r2SCAN+U+rVV10 run on Mg4Co8Si16O39(OCN)F9 [P1] finished: density = 2.73 g/cm³, energy above competing phases = 38 meV/atom
r2SCAN run on BaCo2O4 [I41/a] finished: net magnetic moment = 0.0 μB/atom
r2SCAN run on GaMn2Ge [I4/mmm, no. 139] finished: bulk modulus = 79 GPa
r2SCAN+rVV10 run on TaCrScO7 [P-3m1, no. 164] finished: formation energy = -2.6 eV/atom
r2SCAN run on Al3B [P-6m2, no. 187] finished: net magnetic moment = 0.0 μB/atom
r2SCAN run on Bi2Cr2Ca [I4/mmm, no. 139] finished: calculated band gap = 0.0 eV
r2SCAN run on PdAgGa2 [P21] finished: density = 9.31 g/cm³, energy above competing phases = 64 meV/atom, cohesive energy = 3.44 eV/atom, states at Fermi level = 0.32 per eV per atom
r2SCAN+rVV10 run on Sn2Na2Se3 [Cc, no. 9], (110) facet finished: surface energy = 0.3 J/m2